Simulation summary

According to the free ion's multiplets, Cs2NaEuF6 (Fm-3m) has a free f ion's effective moment at 300 K of 3.1 μB. At the HSE06 level, MnAlO₃(OH) (Pm) shows a calculated least direct gap of 3.20 eV. According to r2SCAN, CaTi(BO3)2 (R-3) has a density of 3.27 g/cm³, an energy above competing phases of 7 meV/atom and a cohesive energy of 6.66 eV/atom. According to r2SCAN, KYS2 (I41/amd) has an energy of formation of -2.0 eV/atom.